Simulation summary

## Cr1 Nb1 Ru1 Ta1 in P4mm, No. 99
r2SCAN+rVV10 results
remark: doubtful: it includes the strain energy of another functional's geometry
E_f: -0.22 eV per atom

## ordered YSc0.5In0.5N2 in Pmm2, No. 25
MACE-MPA-0+D3(BJ) (machine-learned potential) results
E_f: -1.41 eV per atom

## Pb1 S1 Se1 Sr1 in P4/mmm, No. 123
DFT-LDA results
E_f: -1.38 eV per atom

## LaAuGa6 in P4/mmm
r2SCAN meta-GGA results
E_f: -0.48 eV per atom

## aluminum orthoarsenate in P21, No. 4
SCAN results
remark: doubtful: it includes the strain energy of another functional's geometry
E_f: -2.20 eV per atom
experiment: AlAsO4 (P3121): formation enthalpy -1431.1 kJ/mol, or -2.4721 eV/atom (298.15 K)

## Cu1 S3 Sc1 Sn1 in P21/m, No. 11
PET-OMAD-S (machine-learned potential) results
E_f: -1.06 eV per atom

## In7PAs4Sb2 in R3m
MS1 results
remark: doubtful: it includes the strain energy of another functional's geometry
E_f: -0.19 eV per atom

## As2 Ga7 P5 in R3m, No. 160
DFT (PBEsol) results
E_f: -0.38 eV per atom

## B4 Ga2 N3 P3 in C222, No. 21
r2SCAN+D4 results
remark: doubtful: it includes the strain energy of another functional's geometry
E_f: -0.33 eV per atom

## defect chalcopyrite zinc gallium telluride
r2SCAN meta-GGA results
E_f: -0.47 eV per atom

## HfNb2TaC4 in P2/m
PET-OMat-S (machine-learned potential) results
E_f: -0.70 eV per atom

## Ga1 Mo1 W1 in I4mm, No. 107
r2SCAN meta-GGA results
E_f: 0.03 eV per atom

## As1 Ca1 Rh1 in P-6m2, No. 187
r2SCAN meta-GGA results
E_f: -0.93 eV per atom

## HgGa4Sb4Te in R3m
r2SCAN meta-GGA results
E_f: -0.22 eV per atom

## Pt1 V5 in C2/m, No. 12
r2SCAN+SOC results
E_f: -0.33 eV per atom

## Lu1 Nb1 O8 Si2 in I-4m2, No. 119
r2SCAN meta-GGA results
E_f: -3.16 eV per atom